Computed values

When Mn2CrSe4 (P-42m) is calculated with rev-vdW-DF2 (remark: doubtful: the run may have ended in a false, metastable or unconverged electronic or spin state), the formation energy is -0.25 eV/atom.
We ran r²SCAN on Fe<sub>2</sub>NiAl<sub>3</sub> (P4/mmm) and found that its formation energy is -0.34 eV/atom.
When Ta7Ir (Pm-3) is calculated with SevenNet-0 (machine-learned potential), the formation energy is -0.24 eV/atom.
We ran vdW-DF-cx on Ti<sub>3</sub>Se (Cmcm) and found that its formation energy is -0.65 eV/atom.
When CaTaNbIr3 (I4/mmm) is calculated with r²SCAN (remark: doubtful: it includes the strain energy of another functional's geometry), the formation energy is -0.49 eV/atom.
We ran LAK on ZrGeSi<sub>2</sub>O<sub>8</sub> (Pm) (remark: doubtful: it includes the strain energy of another functional's geometry) and found that its formation energy is -2.69 eV/atom.
When Fe5Pt6Ni (Cmmm) is calculated with PET-OMat-S (machine-learned potential), the formation energy is -0.23 eV/atom.
When Ta8Pt (I4/mmm) is calculated with PBEsol, the formation energy is -0.20 eV/atom.
When NbO8Ti2W (C222) is calculated with r²SCAN, the formation energy is -2.79 eV/atom.
We ran PET-OMAD-S (machine-learned potential) on Ag<sub>2</sub>ZnAsSeS<sub>3</sub> (Cc) and found that its formation energy is -0.18 eV/atom.
When Ti<sub>6</sub>Co<sub>5</sub>Ni (Immm) is calculated with r²SCAN+rVV10 (remark: doubtful: it includes the strain energy of another functional's geometry), the formation energy is -0.41 eV/atom.
When perovskite KUO<sub>3</sub> is calculated with HSE06, the formation energy is -3.17 eV/atom. As measured, it has a formation enthalpy of -1522.9 kJ/mol (powder, 298.15 K, solution calorimetry).
We ran PBEsol on Mg<sub>2</sub>HgZnTe<sub>4</sub> (Pm) and found that its formation energy is -0.53 eV/atom.
When CaMgCu<sub>2</sub>As<sub>2</sub> (P-3m1) is calculated with LDA, the formation energy is -0.61 eV/atom.
When Ni<sub>2</sub>MnFe (Pmm2) is calculated with MACE-MPA-0 (machine-learned potential), the formation energy is -0.05 eV/atom.
We ran r²SCAN on Y<sub>6</sub>Sc<sub>2</sub>O (Fm-3m) and found that its formation energy is -0.65 eV/atom.
When BeHgZn3Se5 (C2) (C2-ordered, unlike-pair fraction 50%) is calculated with r²SCAN, the formation energy is -0.71 eV/atom.
When In<sub>7</sub>GaSb<sub>5</sub>As<sub>3</sub> (P3m1) is calculated with revTPSS (remark: doubtful: it includes the strain energy of another functional's geometry), the formation energy is -0.04 eV/atom.
When CeLi<sub>2</sub>In (P4/mmm) is calculated with HSE06 (remark: doubtful: it includes the strain energy of another functional's geometry), the formation energy is -0.05 eV/atom.
We ran rVV10 on C<sub>5</sub>FeTe<sub>5</sub> (C2/c) and found that its formation energy is 1.27 eV/atom.
When KAgO<sub>2</sub> (Pmmm) is calculated with vdW-DF2, the formation energy is -0.97 eV/atom.
When Ca<sub>2</sub>MgTe<sub>3</sub> (Immm) is calculated with LDA, the formation energy is -1.45 eV/atom.
We ran MS2 on Mg<sub>2</sub>Zn<sub>2</sub>SSe<sub>2</sub>Te (Amm2) (remark: doubtful: it includes the strain energy of another functional's geometry) and found that its formation energy is -0.91 eV/atom.
We ran r²SCAN on ordered Rb<sub>0.5</sub>Na<sub>2.5</sub>As (Immm) and found that its formation energy is -0.50 eV/atom.
When ordered Sn<sub>0.375</sub>Ge<sub>0.625</sub>S (Cm) (Cm chemical order, 25% hetero-pairs) is calculated with SOGGA (remark: doubtful: it includes the strain energy of another functional's geometry), the formation energy is -0.34 eV/atom.
When BaSrLa<sub>2</sub>N<sub>2</sub>O<sub>2</sub> (R3m) (R3m chemical order, 30% hetero-pairs) is calculated with BEEF-vdW (remark: doubtful: it includes the strain energy of another functional's geometry), the formation energy is -1.96 eV/atom.
When Pt<sub>2</sub>CoPdNi<sub>4</sub>Si<sub>4</sub> (Amm2) is calculated with SOGGA11, the formation energy is -0.51 eV/atom.
We ran PET-MAD-S 1.6 (machine-learned potential) on CaAg<sub>4</sub>P<sub>2</sub> (R-3m) and found that its formation energy is -0.32 eV/atom.
When Zn<sub>4</sub>AlGaO<sub>7</sub> (P6<sub>3</sub>/mmc) is calculated with r²SCAN, the formation energy is -2.00 eV/atom.
When Sc3CuSnSe7 (P63) is calculated with r²SCAN, the formation energy is -1.24 eV/atom.
When V<sub>9</sub>Re<sub>4</sub> (R-3m) is calculated with HSE06 (remark: doubtful: it includes the strain energy of another functional's geometry), the formation energy is -0.13 eV/atom.
We ran vdW-DF on Sr<sub>2</sub>VNbO<sub>6</sub> (C2/m) (ferromagnetically ordered) (remark: doubtful) and found that its formation energy is -3.14 eV/atom.